Computed values

PET-OMat-S (machine-learned potential) predicts that Sc3CoIn3Ge2 (P-62m) has an elastic constant C44 of 58.36 GPa, a Poisson's ratio (Hill) of 0.268, an aggregate compressional wave velocity VP of 4.756 km/s, a vt (polycrystal) of 2.678 km/s and a Debye temperature derived from elastic moduli of 328.9 K.